Compound & Space group & System & Theory & Remark & Result \\
\hline
reaction HCOOH* → COOH* + H* on Ru(10$\bar{1}$5) precovered with 2.2 TMM per nm² & - & 1.35 nm² cell, tmm: trimethylenemethane & r2SCAN+rVV10//rev-vdW-DF2 & the same calculation in rev-vdW-DF2 missed its lab check on clean surfaces' barriers; the layer rearranges into a lower form than its reference; an adsorbed state may be short-lived; the layer has a lower arrangement that the search missed; the barrier may be too high, as the path starts above the reactants' lowest state; counts from the reactant's rearranged layer; the top may be too high, as its layer is in a higher form than the reactant's; the search may have missed a lower arrangement of the layer & reaction barrier measured from the adsorbed reactant 0.60 eV \\
tungstenite (WS$_{2}$) & P6$_{3}$/mmc & carbon incorporated on the sulfur sublattice, 2H polytype, at the measured lattice, charge -1, C3v symmetry, local vibrational mode: the 2nd highest of 2 & r2SCAN meta-GGA & - & harmonic vibrational frequency shift on substituting ¹³C for the defect's ¹²C -22.5 1/cm \\
As DB (backed by 2 Ga + 1 In) near the Al$_{2}$O$_{3}$/In$_{0.5}$Ga$_{0.5}$As(110) interface & - & 1.1 Å into the In0.5Ga0.5As from interface 2, the lower (110) face of In0.5Ga0.5As against Al2O3, total charge 0, reaction: As-H + H2O → As-OH + H2 & r2SCAN meta-GGA & one path at one site in one model; an end point may not be fully relaxed; the path dips below its start; not checked against measurements & initial-state energy E$_{IS}$ referenced to the isolated neutral passivated dangling bond and H$_{2}$O(g) -0.27 eV \\
Cu & Fm$\bar{3}$m & pair of substitutional Mn and P atoms on the Cu sublattice, 108-site supercell, pair separation 4.41 Å, lattice-site separation 4.37 Å, 2 common host neighbors & RPBE on rescaled r2SCAN geometries & the same calculation in r2SCAN missed its lab check on indium's pairs in Cu and Ag & binding energy of the complex (positive if association is favoured) 0.017 eV \\
zinc blende AlN with Be on 18.8% of the cation sites and compensating vacancies on 6.25% of the N sites & - & stress-free, one quasi-random Al39Be9N45 cell & DFT-LDA & not checked against measurements & a lattice parameter 4.303 Å \\
(100) facet of LiF & - & ligand transfer F* + Si(CH3)3(OCH3) → OCH3* + SiF(CH3)3, which hands OCH3 to a top Li atom (originally bonded to 5 F), 1.18 nm² surface cell & ωB97M-V//r2SCAN+rVV10 & not checked against measurements; a surface atom is also pulled from its site; the product has a lower form & reaction energy ΔE = E(separated products) − E(separated reactants) 2.59 eV; desorption energy (E$_{des}$) of the gas-phase product 1.04 eV \\
V$_{2}$N & P$\bar{3}$1m & diffusion of interstitial cadmium & optB86b-vdW on r2SCAN geometries & not checked against measurements & activation energy for migration within the (001) plane 1.69 eV; 3D migration barrier 2.60 eV; solution energy at the highest saddle point, relative to bulk Cd 9.01 eV \\
the second intermediate in the aqueous cleavage of the In-O bond of In(OH)2(H2O)-OSn(OH)3 (a cluster model of an oxide of In, Ga, Zn or Sn, such as IGZO or ITO) by HF2⁻ & - & 3 further explicit waters, etchant at 1 mol/L, a path on which the metal first binds the new group; at this point: with the bond whole and a new group other than water on the metal & ωB97M-V/SMD//B3LYP-D4 & - & Wiberg bond order between the central In and the leaving O 0.37 \\
aqueous-phase F⁻ plus NH$_{4}$⁺ step cleaving the Ge-Ge bond of GeH$_{2}$(OH)-GeH$_{3}$ (cluster representation of germanium) & - & with 3 extra water molecules treated explicitly, 1 mol L⁻¹ preassembled etchant, via an associative pathway & B3LYP-D4/C-PCM & this method missed its lab check; ωB97M-V's barriers for Ge and SiGe are far above those from measured etch rates & Gibbs free energy increase at 25 °C between the two points that define the ωB97M-V barrier 130.4 kJ mol⁻¹ \\
MgO & Fm$\bar{3}$m & lithium incorporated on the magnesium sublattice adjacent to nitrogen incorporated on the oxygen sublattice, charge +1, spin 1/2, about C1 symmetry, nucleus: O with 5 Mg at 2.02 to 2.07 Å and 1 Li at 2.30 Å, 2.73 Å from the atom with the most spin & r2SCAN on HSE06 geometries & this charge is never the stable one & e²qQ/h for ¹⁷O 1.07 MHz; Voronoi spin population of the atom 0.029 electrons \\
bare GaN(10-10) & - & surface Ga atom (bonded to 3 N, and to O of the adsorbate; level with the adsorbate-free surface's top heavy atom) beside intact adsorbed O2, coverage 1.01 per nm² & HSE06 ΔSCF on r2SCAN+rVV10 geometries & its lab check passed, but had no case like this; its calibration, in a metal, may not carry over & Ga 2p3/2 core ionization energy (relative to the vacuum level of the surface with no adsorbate, calibrated using one experimental peak) 1122.05 eV \\
ZrSiO$_{4}$ & I4$_{1}$/amd & rhodium incorporated on the zirconium sublattice & G0W0 from r2SCAN + r2SCAN relaxation energies & less sure for a partly filled d or f shell; an unsure finite-size correction; the carriers may be the host's own; a charge may not be stable; the host's gap may be too narrow; not converged with the cell's size; not checked against measurements & trap level E$_{t}$ − E$_{v}$ (3-/4-) 6.53 eV \\
coordination of the NO$_{3}$⁻ anion to [Sn(NO$_{3}$)(H$_{2}$O)$_{3}$]⁺ in water to yield neutral [Sn(NO$_{3}$)$_{2}$(H$_{2}$O)$_{2}$] and release one H$_{2}$O & - & ligand, in any protonation state: nitrate & LC-ωPBE-D3(BJ)/SMD//B3LYP-D4 with no outer waters & the same calculation in ωB97M-V/SMD missed its lab check; the method's mean absolute error on like measurements is 10.4 log units & log K for binding at 25 °C 0.9 \\
wurtzite ZnO & P63mc & P on O's site, net spin 0 μB at charge +5 and 1 μB at charge +4, in a metastable form at charge +5 & HISS + one-dimensional multiphonon theory with HSE06 coupling & it has rearranged away from the named sites; the same atoms are lower as another defect; one charge is never the lowest (negative U); an unsure charge correction; from an extrapolated curve; near or past the s-wave limit, so it only shows fast capture; such values missed their lab check badly, and real capture can be far faster & σ$_{n}$ (direct multiphonon, 300 K, q = +5) 2.3e-11 cm² \\
HfO$_{2}$ & - & O knock-on, baddeleyite-type P2_1/c (a < b < c, β = 99°), 4-fold coordinated by Hf, 192 atoms, T = 0 K, PKA direction [-0.2 -0.29 -1], 33° from the direction toward a bonded neighbour, passing 0.9 Å from the O atom 2.5 Å ahead & r2SCAN molecular dynamics & this method missed its lab check in oxides; from the kinematics of one head-on collision with a free atom & minimum incident H ion energy to transfer the threshold displacement energy (any surviving defect) 184 eV; minimum incident He ion energy to transfer the threshold displacement energy (any surviving defect) 64.0 eV; minimum incident B ion energy to transfer the threshold displacement energy (any surviving defect) 42.6 eV; minimum incident F ion energy to transfer the threshold displacement energy (any surviving defect) 41.3 eV; minimum incident Ar ion energy to transfer the threshold displacement energy (any surviving defect) 50.2 eV; minimum incident As ion energy to transfer the threshold displacement energy (any surviving defect) 70.7 eV \\
the aqueous cleavage of the In-O bond of In(OH)2(H2O)-OZn(OH)(H2O)2 (a cluster model of an oxide of In, Ga, Zn or Sn, such as IGZO or ITO) by acid hydrolysis with H3O⁺ & - & 3 further explicit waters, etchant at 1 mol/L, hydrolysis & LC-ωPBE-D3(BJ)/SMD//B3LYP-D4 & this method missed its lab check; the metal has fewer neighbors than in many solids, so may react far more easily than its film; the metal may hold too few waters; ωB97M-V's barriers on metals are below measured ones; forms with a further bridge, which can be much lower, were left out & Gibbs free energy barrier at 25 °C (largest rise from the reactants or any preceding minimum) 33.7 kJ mol⁻¹; decadic logarithm of the Eyring–Polanyi rate per bond in s⁻¹ at 25 °C with etchant at 1 mol dm⁻³ 6.9 \\
diffusion of subsurface Si toward the stepped Mo(321) surface & - & 1.8 Si·nm⁻², most stable 2.15–4.3 Å subsurface site → most stable surface site & BEEF-vdW on rescaled rev-vdW-DF2 geometries & not checked against measurements; metastable, as a structure with a displaced host atom lies over 1 eV lower; a whole plane shifted sideways, so it may depend on the slab's size; a lower route may have been missed; the saddle leads to a state with a displaced host atom; not the effective barrier, as the route passes a lower minimum that would trap the atom & energy of the saddle point relative to the starting site, without zero-point energy 0.06 eV \\
a-HfAl$_{2}$O$_{5}$ & - & reaction Al-O + H2 → Al-H + H-O of one molecule with one Al-O bond, one typical bond, r = 1.82 Å, θ(Al–O–Al) = 98°/132° to it, nearest neighbors of attacked Al: 5 O, of leaving O: 3 Al & r2SCAN+rVV10 & barely checked against measurements; a learned potential made the glass; other bonds change too; probably about 0.2 eV too low, to judge by coupled cluster on molecules; the search is unsure in glasses with a metal; the attacked bond doesn't fully break & E(TS) − E(free molecule) − E(empty glass) 2.58 eV; activation energy E$_{a}$ from the lowest-energy pre-reaction state at the bond 1.44 eV \\
diamond(111), with one H on each top C atom, after adsorbing 4.6 H per nm² & - & 0.88 nm² surface cell & HSE06//r2SCAN+rVV10 & a rebuilt layer, which a real surface needn't reach; r2SCAN+rVV10 missed its lab check on level shifts & E$_{VBM}$ − E$_{vac}$ for the upper half of the slab -4.29 eV; LUMO energy of the top half of the slab with respect to the vacuum level -0.74 eV \\
clean Ir(111) surface & - & band of the scissor of CH2 bonded to two Ir (one mode per cell) at the reacting site after the step Me* → CH2* + H* (earlier: Me is adsorbed alone), cell area 1.0 nm² & r2SCAN+rVV10 & not checked against measurements; other bonds also changed, which the equation doesn't show; the product may have lower forms & infrared band strength per cell for out-of-plane polarisation 2.8 km/mol \\
thermal ALD of Rh on Rh(100) from Rh(CH2CHCHCH2)Cp, then O3, then H2 & - & doses: 10 Pa for 2 s then 100 Pa for 10 s then 100 Pa for 10 s, with 5 s purges & a mean-field microkinetic model on r2SCAN+rVV10//rev-vdW-DF2 (worse than guessing on published processes) & this model missed its lab check; the precursor already loosens a ligand as it lands; the model has no sink for the precursor's carbon, so any that stays limits growth; no sign that the precursor is stable; saturation is unsure, as dense layers rebuild the surface & maximum ALD window temperature in a 50–400 °C scan 400 °C \\
reaction HfBr4* + Si* → HfBr3* + SiBr* on Si-terminated HfSi(210) (axes b < c < a) & - & - & rev-vdW-DF2 & this method missed its lab check & activation energy E$_{a}$ (reference: reactants adsorbed separately) 1.30 eV \\
initially clean Al(111) surface with H at a coverage of 3.6 × 10¹⁴ cm⁻² & - & recoil ejection of AlH from the surface, single trajectory, recoil energy 3.645 eV, whole AlH group kicked along the outward surface normal, 6 Al–Al bonds to the surface, group's Al atom 1.61 Å below the topmost atom, 0.83 nm² cell, 0 K & r2SCAN molecular dynamics & - & greatest atomic displacement in the substrate at the instant the recoiling AlH escapes 0.36 Å \\
m-HfO$_{2}$ (space group P21/c) with substitutional Al at 3.12% and Y at 3.12% of cation sites plus charge-compensating vacancies at 1.56% of O sites & - & relaxed lattice parameters and positions (zero stress), one Hf$_{30}$AlYO$_{63}$ SQS, no configurational averaging & r2SCAN+rVV10 & - & mean Born charge of aluminum 3.32 e; mean Born charge of hafnium 5.10 e; mean Born charge of yttrium 3.92 e; mean Born charge of oxygen -2.54 e \\